First-principles data

According to hybrid DFT (HSE06), triclinic Ta₄Bi₃InO₁₆ in No. 1 (remark: doubtful: the cell and its end members may not have kept one structure) has an energy of mixing from BiTaO4 and InTaO4 in the P-1 structure of 15.01 meV/atom.
At the DFT (r2SCAN) level, InBiTa2O8 in P-1 (remark: doubtful: the cell and its end members may not have kept one structure) shows an energy of mixing from BiTaO4 and InTaO4 in the P-1 structure of 7.884 meV/atom.